Simulation summary

LaW2AsO9 (space group C2/c) | r²SCAN | shear modulus G 19 GPa | elastic modulus (E) 49 GPa
TiCr2 (space group Fd-3m), (311) surface, no spin | r²SCAN | work function φ 4.09 eV
Ba2CrS4 (space group I4/mmm) | r²SCAN | enthalpy of formation -1.68 eV atom⁻¹
RbKNa2Bi2Si2O7(CO3)2 (space group P1), (001) surface | HSE06, as a correction to r2SCAN+rVV10 | HSE06 ionization potential 6.59 eV | HSE06 electron affinity 1.34 eV